We ran DFT-HSE06 on KVO₂(SO₄)·H₂O (P2₁/c, #14) and found that its theoretical smallest direct band-gap energy Eg,dir is 4.85 eV, its ρ is 2.70 g/cm3 and its energy relative to the most stable decomposition products is 31 meV atom⁻¹. We ran r2SCAN+rVV10 on Cs₂HgGeTe₄ (I4̄2m, #121) and found that its atomic volume is 38.0 Å3/atom. When alpha-MnB₂O₄ is calculated with r2SCAN+U, the shear modulus is 102 GPa and the Young's modulus (Y) is 257 GPa. When Bi₃ScO₆ (R3̄, #148) is calculated with Boltzmann equation in r2SCAN, the average phonon linewidth-to-frequency ratio at 300 K from the Boltzmann transport equation with r2SCAN is 13.24 %. When Cu₂MgGeTe₄ (I4̄2m, #121) is calculated with DFT-r2SCAN, the ε∞ (r2SCAN) is 12.38. When Ag₂InGaSe₄ (I4̄, #82) (temperature: 900, bands: hse06, doping: 19) is calculated with Boltzmann transport at a constant relaxation time (r2SCAN's bands fitted to HSE06's, with spin-orbit coupling), the thermopower at 900 K for 10¹⁹ cm⁻³ hole doping within the constant scattering time approximation is 486 μV/K, the m*_cond (10¹⁹ holes/cm³, 900 K) is 1.03 m₀, the Fermi surface complexity factor at a hole concentration of 10¹⁹ cm⁻³ and 900 K is 1.7, the (S²σ)_max for hole doping (CRTA, τ = 10 fs, T = 900 K) is 39.8 μW/(cm K²), the maximum p-type power factor along the best axis at 900 K (τ = 10 fs) is 43.0 μW/(cm K²) and the p-type power factor anisotropy at 900 K (best-axis peak over worst-axis value at the same doping) is 1.1. We ran DFT-r2SCAN on a (010)-oriented Mn₂Co surface (Cmcm, #63) and found that its electron work function is 4.41 eV. When Sc₃In (Pm3̄m, #221) is calculated with r2SCAN, with independent particles, the imaginary part of the film's refractive index at 365 nm is 2.07 and the film refractive index at 365 nm is 2.20. When a (130)-oriented Y₃CBi surface (Cmmm, #65) is calculated with r2SCAN+rVV10, the electron work function is 2.84 eV. When NiV2O6 (P-1) is calculated with DFT-r2SCAN, the energy of the first peak relative to the first inflection point is 1.7 eV. We ran r2SCAN+rVV10 on the (100) surface of NaIn5S8 (F-43m) (remark: may be polar) and found that its surface energy per unit area is 0.53 J m⁻². We ran DFT-r2SCAN on a (111)-oriented Zr₂NbSi₂ surface (P4/mbm, #127) and found that its surface energy per unit area is 2.28 J m⁻². We ran DFT-r2SCAN on the (010) surface of BiGaO3 (Pcca) and found that its surface energy per unit area is 0.59 J m⁻². We ran DFT-r2SCAN on a (202̄1)-oriented ZnTi₃N₂ surface (P6₃/mmc, #194) and found that its surface energy per unit area is 1.85 J m⁻². We ran DFT-r2SCAN on ZrNbN (P4/nmm, #129) and found that its E_f is -1.26 eV/atom. We ran r2SCAN's bands fitted to HSE06's (with spin-orbit coupling) on ordered AlSb₀.₅P₀.₅ (I4̄2d, #122) and found that its band-gap energy of the bands employed, from HSE06 with spin-orbit coupling (SOC) is 1.70 eV. We ran DFT-HSE06 on Bi₁₆O₂₅ (I4̄2m, #121) and found that its theoretical band gap Eg is 0.55 eV. We ran r2SCAN+rVV10 on CuZn₃Te₄ (P4̄3m, #215) and found that its bulk modulus is 54 GPa. When thortveitite-type In₂Si₂O₇ is calculated with r2SCAN with the gap of HSE06, with independent particles, the largest principal refractive index in the long-wavelength limit is 1.77 and the Wemple–DiDomenico oscillator energy is 11.3 eV. When Ba₂Mg₃F₁₀ (C2/m, #12) is calculated with DFT-r2SCAN, the net spin moment is 0.00 μB per atom. When a (211)-oriented MnGe₂Se₄ surface (Pnma, #62) is calculated with DFT-r2SCAN (remark: may be polar), the surface energy per unit area is 0.30 J m⁻². We ran AMSET without the carriers' screening of phonons (r2SCAN's bands fitted to HSE06's, with spin-orbit coupling) on Sc2Se2S (C2/m) and found that its fraction of electron scattering due to polar phonons in the pure crystal at 600 K is 99 %, its AMSET n-type PF_best/PF_worst at 600 K and the optimal doping for the best axis is 1.5, its AMSET-calculated best-axis power factor (PF) at 600 K, maximized over electron concentration is 14.2 μW/(cm K²), its σ (AMSET, ne = 10¹⁹ cm⁻³, T = 600 K) is 28 S/cm and its μe (n = 10¹⁹ cm⁻³, 600 K, AMSET) is 18 cm2/V·s. We ran DFT (LDA) on In₅Bi₃ (I4/mcm, #140) and found that its atomic volume is 27.0 Å3/atom. When Li₆MgIn₂ (Pnnm, #58) is calculated with r2SCAN, from the Fermi surface, the average plasma frequency is 4.77 eV.